Q: What does PET-MAD-S 1.6 (machine-learned potential) give for La4Y4BiSb3 in I4mm?
A: The formation energy is -1.0 eV/atom.